We ran DFT (r2SCAN) on an In atom (neighbours O at 2.06, 2.07, 2.07 and 2.13 Å; nearest metal In at 3.24 Å; 2.23 Å from the defect) at an O vacancy (charge +2; the missing O was bonded to 3 In; nearest metals In at 2.2 Å, In at 2.5 Å, Ga at 2.7 Å, Zn at 2.7 Å and Zn at 2.8 Å) in amorphous mixed oxide of indium, gallium and zinc in the atomic proportions 2:1:1 (remark: not checked against measurements; a learned potential made the glass; includes a lasting rearrangement of the glass; without the cell's charged background, about 0.2 eV higher per unit of positive charge; with the core hole its sign may differ) and found that its initial-state In 1s binding-energy shift (relative to its element's mean in the defect-free film) is 0.79 eV and its initial-state In 1s binding-energy shift (relative to the same atom without the defect) is 0.86 eV.
We ran DFT (r2SCAN) on an In atom (bonded to 5 O and 1 H; to 5 O without the defect; 2.17 Å from the defect) at an O vacancy holding two H (charge 0; as two H on metals; the missing O was bonded to 1 In, 1 Ga and 1 Zn; nearest metals Ga at 1.9 Å, Zn at 2.3 Å, In at 2.5 Å, Ga at 2.8 Å and Ga at 3.1 Å) in glassy InGaZnO4 (remark: not checked against measurements; a learned potential made the glass; includes a lasting rearrangement of the glass; with the core hole its sign may differ) and found that its initial-state In 1s binding-energy shift (relative to its element's mean in the defect-free film) is -0.34 eV and its initial-state In 1s binding-energy shift (relative to the same atom without the defect) is -0.11 eV.
When an In atom (bonded to 5 O; 3.51 Å from the defect) at interstitial H (charge -1; as H on metal; nearest metals In at 2.0 Å, In at 2.0 Å, In at 2.5 Å, In at 3.0 Å and Zn at 3.1 Å) in amorphous mixed oxide of indium, gallium and zinc in the atomic proportions 10:1:1 is calculated with DFT (r2SCAN) (remark: not checked against measurements; a learned potential made the glass; usually not the lowest form at this charge; without the cell's charged background, about 0.2 eV higher per unit of positive charge; with the core hole its sign may differ), the initial-state In 1s binding-energy shift (relative to its element's mean in the defect-free film) is -0.41 eV and the initial-state In 1s binding-energy shift (relative to the same atom without the defect) is -0.14 eV.
We ran DFT (r2SCAN) on an In atom (bonded to 6 O; 3.70 Å from the defect) at interstitial H (charge -1; as H on metal; nearest metals In at 1.9 Å, In at 2.1 Å, In at 2.9 Å, In at 3.2 Å and In at 3.7 Å) in amorphous mixed oxide of indium, gallium and zinc in the atomic proportions 3:1:1 (remark: not checked against measurements; a learned potential made the glass; usually not the lowest form at this charge; includes a lasting rearrangement of the glass; without the cell's charged background, about 0.2 eV higher per unit of positive charge; with the core hole its sign may differ) and found that its initial-state In 1s binding-energy shift (relative to its element's mean in the defect-free film) is -0.31 eV and its initial-state In 1s binding-energy shift (relative to the same atom without the defect) is -0.05 eV.
When an In atom (bonded to 5 O; 3.47 Å from the defect) at an O vacancy (charge +2; the missing O was bonded to 1 In and 2 Ga; nearest metals Ga at 2.3 Å, Ga at 2.3 Å, Ga at 2.6 Å, Ga at 2.8 Å and In at 3.1 Å) in amorphous In-Ga-O with In:Ga = 1:1 is calculated with DFT (r2SCAN) (remark: not checked against measurements; a learned potential made the glass; without the cell's charged background, about 0.2 eV higher per unit of positive charge; with the core hole its sign may differ), the initial-state In 1s binding-energy shift (relative to its element's mean in the defect-free film) is 0.40 eV and the initial-state In 1s binding-energy shift (relative to the same atom without the defect) is 0.03 eV.
We ran DFT (r2SCAN) on an In atom (bonded to 5 O and 1 H; to 5 O without the defect; 2.16 Å from the defect) at an O vacancy holding one H (charge +1; as H on metal; the missing O was bonded to 1 In, 1 Ga and 1 Zn; nearest metals Ga at 2.0 Å, Zn at 2.0 Å, In at 2.2 Å, In at 3.2 Å and In at 3.3 Å) in amorphous mixed oxide of indium, gallium and zinc in the atomic proportions 4:2:3 (remark: not checked against measurements; a learned potential made the glass; includes a lasting rearrangement of the glass; without the cell's charged background, about 0.2 eV higher per unit of positive charge; with the core hole its sign may differ) and found that its initial-state In 1s binding-energy shift (relative to its element's mean in the defect-free film) is 0.67 eV and its initial-state In 1s binding-energy shift (relative to the same atom without the defect) is 0.92 eV.
We ran DFT (r2SCAN) on an In atom (bonded to 5 O; 3.83 Å from the defect) at an O vacancy (charge +2; the missing O was bonded to 3 In and 1 Zn; nearest metals In at 2.4 Å, In at 2.5 Å, In at 2.6 Å, Zn at 2.8 Å and In at 3.5 Å) in amorphous mixed oxide of indium, gallium and zinc in the atomic proportions 3:1:2 (remark: not checked against measurements; a learned potential made the glass; without the cell's charged background, about 0.2 eV higher per unit of positive charge; with the core hole its sign may differ) and found that its initial-state In 1s binding-energy shift (relative to its element's mean in the defect-free film) is -0.07 eV and its initial-state In 1s binding-energy shift (relative to the same atom without the defect) is 0.03 eV.
We ran DFT (r2SCAN) on an In atom (bonded to 5 O; 3.95 Å from the defect) at an O vacancy holding two H (charge +2; as one H on metal and a hydroxyl; the missing O was bonded to 4 In; nearest metals In at 1.9 Å, In at 2.2 Å, In at 2.3 Å, In at 2.5 Å and In at 3.7 Å) in glassy In2O3 (remark: not checked against measurements; a learned potential made the glass; without the cell's charged background, about 0.2 eV higher per unit of positive charge; with the core hole its sign may differ) and found that its initial-state In 1s binding-energy shift (relative to its element's mean in the defect-free film) is 0.08 eV and its initial-state In 1s binding-energy shift (relative to the same atom without the defect) is 0.06 eV.
We ran DFT (r2SCAN) on an In atom (bonded to 5 O; to 6 O without the defect; 2.36 Å from the defect) at an O vacancy (charge +2; the missing O was bonded to 3 In and 1 Zn; nearest metals In at 2.4 Å, In at 2.4 Å, In at 2.5 Å, Zn at 2.5 Å and Zn at 3.2 Å) in amorphous mixed oxide of indium, gallium and zinc in the atomic proportions 4:1:1 (remark: not checked against measurements; a learned potential made the glass; without the cell's charged background, about 0.2 eV higher per unit of positive charge; with the core hole its sign may differ) and found that its initial-state In 1s binding-energy shift (relative to its element's mean in the defect-free film) is 0.51 eV and its initial-state In 1s binding-energy shift (relative to the same atom without the defect) is 0.34 eV.
We ran DFT (r2SCAN) on an In atom (bonded to 5 O; to 6 O without the defect; 2.56 Å from the defect) at an O vacancy (charge +2; the missing O was bonded to 3 In; nearest metals In at 2.3 Å, In at 2.6 Å, In at 2.6 Å, Zn at 2.9 Å and In at 2.9 Å) in amorphous mixed oxide of indium, gallium and zinc in the atomic proportions 5:1:3 (remark: not checked against measurements; a learned potential made the glass; without the cell's charged background, about 0.2 eV higher per unit of positive charge; with the core hole its sign may differ) and found that its initial-state In 1s binding-energy shift (relative to its element's mean in the defect-free film) is 0.14 eV and its initial-state In 1s binding-energy shift (relative to the same atom without the defect) is 0.22 eV.
We ran DFT (r2SCAN) on an In atom (bonded to 5 O; 2.97 Å from the defect) at an O vacancy holding two H (charge 0; as two H on metals; the missing O was bonded to 4 In and 1 Zn; nearest metals Zn at 1.7 Å, In at 2.4 Å, In at 2.6 Å, In at 2.7 Å and In at 2.7 Å) in amorphous In-Zn oxide (In:Zn = 5:1) (remark: not checked against measurements; a learned potential made the glass; with the core hole its sign may differ) and found that its initial-state In 1s binding-energy shift (relative to its element's mean in the defect-free film) is -0.02 eV and its initial-state In 1s binding-energy shift (relative to the same atom without the defect) is 0.19 eV.
We ran DFT (r2SCAN) on an In atom (bonded to 6 O; 2.58 Å from the defect) at interstitial H (charge +1; as a hydroxyl; nearest metals Zn at 2.2 Å, Zn at 2.5 Å, In at 2.6 Å, In at 2.7 Å and Ga at 2.9 Å) in amorphous In-Ga-Zn oxide (In:Ga:Zn = 5:1:6) (remark: not checked against measurements; a learned potential made the glass; without the cell's charged background, about 0.2 eV higher per unit of positive charge; with the core hole its sign may differ) and found that its initial-state In 1s binding-energy shift (relative to its element's mean in the defect-free film) is 0.21 eV and its initial-state In 1s binding-energy shift (relative to the same atom without the defect) is 0.33 eV.
When an In atom (bonded to 6 O; 3.62 Å from the defect) at an O vacancy holding one H (charge -1; as H on metal; the missing O was bonded to 3 In and 1 Ga; nearest metals Ga at 1.3 Å, In at 1.7 Å, In at 2.6 Å, In at 2.6 Å and In at 3.7 Å) in amorphous In-Ga-O with In:Ga = 3:1 is calculated with DFT (r2SCAN) (remark: not checked against measurements; a learned potential made the glass; metals trap two of the electrons, and in HSE06 such forms are almost never as stable as charge +1; without the cell's charged background, about 0.2 eV higher per unit of positive charge; with the core hole its sign may differ), the initial-state In 1s binding-energy shift (relative to its element's mean in the defect-free film) is -0.17 eV and the initial-state In 1s binding-energy shift (relative to the same atom without the defect) is 0.01 eV.
When an In atom (bonded to 5 O; to 6 O without the defect; 2.54 Å from the defect) at an O vacancy (charge +2; the missing O was bonded to 3 In; nearest metals In at 2.5 Å, In at 2.5 Å, In at 2.5 Å, In at 3.3 Å and Zn at 3.4 Å) in amorphous In-Ga-Zn oxide (In:Ga:Zn = 2:1:2) is calculated with DFT (r2SCAN) (remark: not checked against measurements; a learned potential made the glass; includes a lasting rearrangement of the glass; without the cell's charged background, about 0.2 eV higher per unit of positive charge; with the core hole its sign may differ), the initial-state In 1s binding-energy shift (relative to its element's mean in the defect-free film) is 0.14 eV and the initial-state In 1s binding-energy shift (relative to the same atom without the defect) is -0.10 eV.
When an In atom (bonded to 5 O; 3.20 Å from the defect) at an O vacancy holding one H (charge -1; as H on metal; the missing O was bonded to 2 In and 1 Zn; nearest metals In at 1.6 Å, In at 1.8 Å, Zn at 2.3 Å, In at 3.2 Å and In at 3.3 Å) in amorphous In-Zn-O with In:Zn = 1:1 is calculated with DFT (r2SCAN) (remark: not checked against measurements; a learned potential made the glass; the structure isn't a minimum in HSE06; it may ionize in a larger cell; metals trap two of the electrons, and in HSE06 such forms are almost never as stable as charge +1; without the cell's charged background, about 0.2 eV higher per unit of positive charge; with the core hole its sign may differ), the initial-state In 1s binding-energy shift (relative to its element's mean in the defect-free film) is 0.02 eV and the initial-state In 1s binding-energy shift (relative to the same atom without the defect) is -0.27 eV.
When an In atom (bonded to 6 O; to 5 O without the defect; 3.16 Å from the defect) at an O vacancy (charge +2; the missing O was bonded to 1 In and 2 Ga; nearest metals Ga at 2.0 Å, In at 2.4 Å, Ga at 2.6 Å, Zn at 2.6 Å and In at 3.2 Å) in amorphous In-Ga-Zn oxide (In:Ga:Zn = 1:2:1) is calculated with DFT (r2SCAN) (remark: not checked against measurements; a learned potential made the glass; includes a lasting rearrangement of the glass; without the cell's charged background, about 0.2 eV higher per unit of positive charge; with the core hole its sign may differ), the initial-state In 1s binding-energy shift (relative to its element's mean in the defect-free film) is 0.58 eV and the initial-state In 1s binding-energy shift (relative to the same atom without the defect) is 0.06 eV.